Formula	Space group	Case	Method	Result
Ba3ZrTi2O9	Cmmm	[100] axis strained uniaxially by -3%	PBE	first-shell O bond distance (max.) 2.099 Å; average transverse strain 0.746 %
monoclinic lithium metatitanate	-	biaxially strained by +1% in the (100) plane	PBE	first-shell O bond distance (max.) 2.267 Å; strain along the (100) plane normal -0.656 %
Sr2PdO3	Immm	biaxially strained by +0.75% in the (100) plane	PBE	first-shell O bond distance (max.) 2.074 Å; strain along the (100) plane normal -0.470 %
ZrWO5	Pm	biaxially strained by -4.5% in the (100) plane	PBEsol	first-shell O bond distance (max.) 2.223 Å; strain along the (100) plane normal 2.866 %
AuAlSb4O12	P2/m	biaxially strained by -0.8% in the (010) plane	PBE	first-shell O bond distance (max.) 2.224 Å; strain along the (010) plane normal 0.748 %
Ge2N2O	Cmc2_1	biaxially strained by -3% in the (010) plane	PBE	first-shell O bond distance (max.) 1.785 Å; strain along the (010) plane normal 1.218 %
germanium dioxide	C222_1	biaxially strained by +1% in the (001) plane	PBEsol	first-shell O bond distance (max.) 1.756 Å; strain along the (001) plane normal -0.249 %
W2MoO9	Cmmm	+3% biaxial strain in the (001) plane	PBEsol	first-shell O bond distance (max.) 1.952 Å; strain along the (001) plane normal -0.334 %
Sc2PbZrO6	Pmn2_1	[100] axis strained uniaxially by +1.5%	PBE	first-shell O bond distance (max.) 2.363 Å; average transverse strain -0.399 %
tantalum pentoxide	Pmm2	biaxially strained by -3% in the (001) plane	r2SCAN	first-shell O bond distance (max.) 2.229 Å; strain along the (001) plane normal 2.223 %
TiRu3O8	P2/m	biaxially strained by -3% in the (001) plane	PBEsol	first-shell O bond distance (max.) 1.979 Å; strain along the (001) plane normal 4.478 %
lanthanum lutetium oxide	P2_1/m	biaxially strained by +1.2% in the (100) plane	PBEsol	first-shell O bond distance (max.) 2.609 Å; strain along the (100) plane normal -1.329 %
CuBiO2	Immm	-1.5% biaxial strain in the (010) plane	r2SCAN	first-shell O bond distance (max.) 1.810 Å; strain along the (010) plane normal 0.779 %
SrCaTi2O6	Cmmm	+1% biaxial strain in the (001) plane	r2SCAN	first-shell O bond distance (max.) 1.978 Å; strain along the (001) plane normal -0.675 %
Sr2HfTiO6	Amm2	-0.75% biaxial strain in the (001) plane	r2SCAN	first-shell O bond distance (max.) 2.054 Å; strain along the (001) plane normal 0.558 %
HZO	Pmmn	-	PBE	first-shell O bond distance (max.) 2.077 Å
ZrTi3O8	Cm	+2% uniaxial strain along [100]	PBEsol	first-shell O bond distance (max.) 2.181 Å; average transverse strain -0.695 %
In2GaAlO6	Cm	[010] axis strained uniaxially by +2.25%	LDA	first-shell O bond distance (max.) 2.175 Å; average transverse strain -0.356 %
La2FeCoO6	P-1	-	PBEsol	first-shell O bond distance (max.) 1.966 Å
Ba2CaTi3O9	Amm2	-	PBE	first-shell O bond distance (max.) 1.990 Å
SnGe2O6	C2	biaxially strained by -2.4% in the (001) plane	r2SCAN	first-shell O bond distance (max.) 1.950 Å
CdSnSiGeO7	P1	-1% biaxial strain in the (001) plane	PBE	first-shell O bond distance (max.) 1.782 Å; strain along the (001) plane normal 1.127 %
Pb3HfNb2O9	Cmmm	biaxially strained by +2% in the (100) plane	LDA	first-shell O bond distance (max.) 2.057 Å; strain along the (100) plane normal -2.325 %
niobium pentoxide	Pmmn	-	r2SCAN	first-shell O bond distance (max.) 2.206 Å
perovskite-type rubidium niobate	Amm2	biaxially strained by -1.5% in the (001) plane	PBEsol	first-shell O bond distance (max.) 1.978 Å; strain along the (001) plane normal 0.931 %
Ca3MnO4	C2/m	biaxially strained by -0.5% in the (010) plane	PBEsol	first-shell O bond distance (max.) 2.392 Å; strain along the (010) plane normal 0.355 %
monoclinic lithium carbonate	-	biaxially strained by +2.4% in the (001) plane	PBEsol	first-shell O bond distance (max.) 1.303 Å; strain along the (001) plane normal -4.029 %
gamma-yttrium disilicate	-	biaxially strained by -2.25% in the (001) plane	PBEsol	first-shell O bond distance (max.) 1.642 Å; strain along the (001) plane normal 2.368 %
hafnium titanate	P2_12_12	-	PBEsol	first-shell O bond distance (max.) 2.164 Å
orthorhombic perovskite barium titanate	-	3 GPa	PBE	first-shell O bond distance (max.) 1.998 Å; relative volume variation -2.984 %
Al2TaNbO8	Cm	biaxially strained by +1.2% in the (010) plane	PBE	first-shell O bond distance (max.) 2.226 Å; strain along the (010) plane normal -0.779 %
MnZnTiO4	Imma	-	PBE	first-shell O bond distance (max.) 2.245 Å